- Si0.5Ge0.5(100), with OH on each dimer's Si and H on its Ge, on alternate sides of the row, after replacing 3.3 OH per nm² by Cl, removal of one surface atom as GeCl4(g), 1.23 nm² slab cell: r²SCAN+rVV10 (remark: not checked against measurements; an upper bound; one random arrangement of the alloy) energy required for removal at the least strongly held site found, any ligands being taken from the surface 8.18 eV
- H-saturated Si(110) (one H bonded to each top Si atom) after 1.6 HCl per nm² have been adsorbed, removal of one surface atom as SiHCl2(g), 1.25 nm² slab cell: HSE06//r²SCAN+rVV10 (remark: not checked against measurements; a rebuilt layer, which a real surface needn't reach; an upper bound) energy required for removal at the least strongly held site found, any ligands being taken from the surface 2.72 eV
- hydroxylated anatase TiO2(001) at 4.7 terminal OH per 100 Å² after adsorbing 6.2 HCl per 100 Å², removal of one surface atom as TiCl4(g), 1.28 nm² slab cell: rev-vdW-DF2//r²SCAN+rVV10 (remark: not checked against measurements; an upper bound) energy required for removal at the least strongly held site found, any ligands being taken from the surface 2.25 eV
- Cl adsorbed on clean Ag(111), coverage 3.5 nm⁻², removal of one surface atom as Ag(g), 0.86 nm² slab cell: r²SCAN+rVV10 (remark: not checked against measurements; an upper bound) energy required for removal at the least strongly held site found, any ligands being taken from the surface 3.54 eV
- surface of amorphous HfO2, initially clean, with HF adsorbed at an areal density of 15.1 nm⁻², removal of one surface atom as HfF4(g), 1.20 nm² slab cell: r²SCAN+rVV10 (remark: not checked against measurements; a rebuilt layer, which a real surface needn't reach; an upper bound; one patch of a glass that a learned potential made) energy required for removal at the least strongly held site found, any ligands being taken from the surface 3.11 eV
- initially bare TiN(100), after adsorbing 2.8 O per nm², removal of one surface atom as TiO(g), 0.71 nm² cell: rev-vdW-DF2//r²SCAN+rVV10 (remark: not checked against measurements; a rebuilt layer, which a real surface needn't reach; an upper bound) energy required for removal at the least strongly held site found, any ligands being taken from the surface 7.00 eV
- HF/MgO(100) (2.8 molecules nm⁻² adsorbed on the clean surface), removal of one surface atom as MgF2(g), 1.41 nm² slab cell: r²SCAN+rVV10 (remark: not checked against measurements; a rebuilt layer, which a real surface needn't reach; an upper bound) energy required for removal at the least strongly held site found, any ligands being taken from the surface 4.41 eV
- Cl adsorbed on clean Ru(0001), coverage 11.9 nm⁻², removal of one surface atom as RuCl3(g), 0.76 nm² slab cell: r²SCAN+rVV10 (remark: not checked against measurements; an upper bound) energy required for removal at the least strongly held site found, any ligands being taken from the surface 4.07 eV
- O adsorbed on clean Pt(111), coverage 30.0 nm⁻², removal of one surface atom as Pt(g), 0.80 nm² slab cell: RPBE//r²SCAN+rVV10 (remark: not checked against measurements; a rebuilt layer, which a real surface needn't reach; an upper bound; its electronic state is in doubt; r2SCAN+rVV10's magnetism here may be an artefact) energy required for removal at the least strongly held site found, any ligands being taken from the surface 6.67 eV
- Br adsorbed on clean Cu(100), coverage 11.8 nm⁻², removal of one surface atom as CuBr2(g), 1.01 nm² slab cell: rev-vdW-DF2//r²SCAN+rVV10 (remark: not checked against measurements; a rebuilt layer, which a real surface needn't reach; an upper bound) energy required for removal at the least strongly held site found, any ligands being taken from the surface 1.66 eV
- H-covered InP(110) at a coverage of 10.9 H atoms/nm², starting from the clean surface, removal of one surface atom as PH3(g), 1.47 nm² slab cell: rev-vdW-DF2//r²SCAN+rVV10 (remark: not checked against measurements; a rebuilt layer, which a real surface needn't reach; an upper bound) energy required for removal at the least strongly held site found, any ligands being taken from the surface 0.74 eV
- initially bare α-Al2O3(0001) slab carrying 7.3 adsorbed HBr per nm², removal of one surface atom as H2O(g), 1.37 nm² slab cell: r²SCAN+rVV10 (remark: not checked against measurements; a rebuilt layer, which a real surface needn't reach; an upper bound) energy required for removal at the least strongly held site found, any ligands being taken from the surface 2.21 eV
- Cl adsorbed on clean Pd(110), coverage 2.3 nm⁻², removal of one surface atom as PdCl2(g), 0.86 nm² slab cell: rev-vdW-DF2//r²SCAN+rVV10 (remark: not checked against measurements; an upper bound; its electronic state is in doubt; r2SCAN+rVV10's magnetism here may be an artefact) energy required for removal at the least strongly held site found, any ligands being taken from the surface 5.09 eV
- initially bare Al(100), after adsorbing 12.6 H per nm², removal of one surface atom as Al(g), 1.27 nm² cell: RPBE//r²SCAN+rVV10 (remark: not checked against measurements; an upper bound) energy required for removal at the least strongly held site found, any ligands being taken from the surface 3.74 eV
- initially bare Mo(100), after adsorbing 10.1 F per nm², removal of one surface atom as MoF4(g), 0.79 nm² cell: rev-vdW-DF2//r²SCAN+rVV10 (remark: not checked against measurements; an upper bound; r2SCAN+rVV10's magnetism here may be an artefact) energy required for removal at the least strongly held site found, any ligands being taken from the surface 6.65 eV
- Cl adsorbed on clean Ir(111), coverage 5.2 nm⁻², removal of one surface atom as IrCl3(g), 0.76 nm² slab cell: RPBE//r²SCAN+rVV10 (remark: not checked against measurements; an upper bound) energy required for removal at the least strongly held site found, any ligands being taken from the surface 4.86 eV